Q: What does r2SCAN give for TaCrMo4 (space group P2/m, no. 10)?
A: The bulk modulus is 255 GPa.

Task: estimate the r2SCAN result for a neutral Sb vacancy in Cs4RbCuSb2 (space group R-3m) (32-atom cell).
Answer: net spin moment of the cell 1 μB and largest spin moment on one atom 0.044 μB

Q: What does HSE06 give for RuIr(001) (space group Pmma, no. 51) (14.1 Å thick film) (remark: doubtful: it includes the strain energy of another functional's geometry)?
A: The surface energy is 3.07 J/m².

Q: What does r2SCAN give for a Si-for-Ge substitution (SiGe) (9-fold site) in ScNi6Ge4 (space group P-6m2, no. 187) (1 out of 12)?
A: The lattice constant a is 6.728 Å, the lattice constant c is 3.633 Å, the mean distance from the doped site to its 9 nearest neighbours is 2.316 Å and the change in volume per atom is -0.746 %.

Q: What does PET-OMat-S (machine-learned potential) give for Ti4VMo (space group Amm2, no. 38) (remark: doubtful: the cell is unstable against strain in DFT)?
A: The bulk modulus is 117 GPa.

Task: estimate the optB88-vdW result for the neutral Pb self-interstitial (Pb_i) in Pb6Sn2Se3Te5 (space group Amm2, no. 38) (32-atom supercell, elemental reference states) (remark: doubtful: it includes the strain energy of another functional's geometry).
Answer: defect formation energy 2.95 eV

Task: estimate the PBEsol result for YCu3P2(001) (space group C2/m, no. 12) (12.7 Å thick film).
Answer: mean distance to the nearest neighbour 2.399 Å, distance between the film's outermost nuclei 11.18 Å and shortest distance between two atoms 2.246 Å

Task: estimate the r2SCAN+SOC result for LaIrAs2(11-20) (space group R-3m, no. 166) (8.1 Å thick film) (remark: doubtful).
Answer: density of states within about 0.2 eV of the Fermi level 0.376 states/eV per atom

Task: estimate the PBEsol result for a neutral Hf-on-Zr antisite defect (HfZr) in HfZrCTe (space group P6_3mc, no. 186) (32-site supercell).
Answer: density of states within about 0.4 eV of the Fermi level 0.254 states/eV per atom

Q: What does optB88-vdW give for the (100) surface of BaLaNO (space group Pca21) (11.1 Å film)?
A: The electron affinity is 0.69 eV.

Task: estimate the HSEsol result for a nanosheet of ordered SnS0.5Se1.5 (space group R-3m, no. 166) (1L nanosheet).
Answer: computed band gap 1.46 eV

Q: What does PBEsol give for an Ag-for-Pd substitution (AgPd) (13-fold site) in Pd3B (space group Pnma, no. 62) (1 out of 24)?
A: The density of states within about 0.4 eV of the Fermi level is 0.379 states/eV per atom.

Q: What does LDA give for a Sn-for-Se substitution (SnSe) in 2H-WSe2 (1 out of 16)?
A: The substitution energy is 2.90 eV.

Q: What does LC-ωPBE give for W3Se5Te (space group Cm)?
A: The computed band gap is 5.35 eV.

Task: estimate the PBEsol result for Y2ZrSb3 (space group I4/mmm, no. 139).
Answer: density of states within about 0.4 eV of the Fermi level 0.392 states/eV per atom

Q: What does M06-SX give for FrRbK2Br2Cl2 (space group P2/m, no. 10)?
A: The computed band gap is 5.58 eV.

Q: What does HSE06 give for TaCoAl2(110) (space group P4/mmm, no. 123) (8.0 Å thick film) (remark: doubtful: it includes the strain energy of another functional's geometry)?
A: The surface energy is 1.72 J/m².

Task: estimate the r2SCAN result for MgCoAs(010) (space group Pnma, no. 62) (7.9 Å thick film).
Answer: density of states within about 0.2 eV of the Fermi level 0.626 states/eV per atom

Task: estimate the r2SCAN result for a Ge-for-P substitution (GeP) in CaCuP (space group P6_3/mmc, no. 194) (x_Ge = 12.5%).
Answer: lattice constant a 4.018 Å, lattice constant c 8.008 Å, mean distance from the doped site to its 3 nearest neighbours 2.373 Å and change in volume per atom 1.528 %

Q: What does HSE06 give for P substituting for Se (site 3 of 3) in La6GeSe5 (space group C2/m) (1 in 15)?
A: The density of states within about 0.4 eV of the Fermi level is 0.362 states/eV per atom.

Task: estimate the r2SCAN result for Fe2TlSe2(100) (space group I4/mmm, no. 139) (5.4 Å thick film).
Answer: surface energy 0.49 J/m²

Q: What does r2SCAN give for the (100) surface of EuAu2Ge2 (space group I4/mmm) (6.6 Å film)?
A: The density of states within about 0.2 eV of the Fermi level is 1.064 states/eV per atom, the spin polarisation near the Fermi level is 44.70 % and the largest spin moment on one atom is 6.560 μB.

Task: estimate the MACE-MPA-0 (machine-learned potential) result for Zn2In2O5 (space group R3m).
Answer: shear modulus (Hill average) 44.62 GPa, Young's modulus (Hill average) 120.5 GPa, elastic constant C11 208.3 GPa, elastic constant C12 138.3 GPa, elastic constant C13 82.38 GPa and elastic constant C33 197.7 GPa

Q: What does PBEsol give for ScHfNi(001) (space group Pnma, no. 62) (11.4 Å thick film)?
A: The surface energy is 1.85 J/m².

Task: estimate the HISS result for a neutral Mn vacancy (VMn) in CaMnNiP2 (space group I-4m2, no. 119) (25-site supercell).
Answer: density of states within about 0.4 eV of the Fermi level 0.234 states/eV per atom

Task: estimate the HSE06 result for BaCu2P2 (space group P4/nmm, no. 129).
Answer: density of states within about 0.4 eV of the Fermi level 0.292 states/eV per atom

Task: estimate the PBEsol result for Zr2PtPd (space group Pmn2_1, no. 31).
Answer: bulk modulus 165 GPa

Task: estimate the PBEsol result for a (10-10) film of Y2Pt4InAl (about 8 Å thick, with Co for the outermost Pt).
Answer: work function 3.59 eV

Task: estimate the PET-OMat-S (machine-learned potential) result for LaAu4(001) (space group I4/mmm, no. 139) (9.7 Å thick film).
Answer: surface energy 0.71 J/m²

Task: estimate the BEEF-vdW result for theta-MnN (space group I4/mmm).
Answer: density of states within about 0.4 eV of the Fermi level 0.411 states/eV per atom and largest spin moment on one atom 3.267 μB
As measured, MnN (θ, tetragonally distorted rocksalt, I4/mmm) has an ordered moment of 3.3 μB (for Mn, 298 K, neutron powder diffraction).

Task: estimate the PBEsol result for NbMoSi (space group P-62m, no. 189).
Answer: density of states within about 0.4 eV of the Fermi level 0.423 states/eV per atom

Task: estimate the PBEsol result for TaVRuAl(110) (space group F-43m, no. 216) (6.6 Å thick film).
Answer: work function 4.67 eV